orthorhombic yttrium niobium germanide Y2Nb3Ge4 [Pnma] | DFT (r2SCAN) | shortest Ge–Ge distance: 2.61 Å | Nb–Ge nearest-neighbor distance: 2.63 Å | Y–Ge nearest-neighbor distance: 2.86 Å
rhombohedral Ag3VSeS3 [R3m] | r2SCAN+rVV10 | Pugh's ductility index (B/G): 2.98 | P-wave velocity V_P: 2.95 km s⁻¹ | shear sound velocity: 1.42 km s⁻¹ | mean sound velocity v_m: 1.60 km s⁻¹ | θ_Debye: 160 K | minimum lattice contribution to the thermal conductivity: 0.36 W m-1 K-1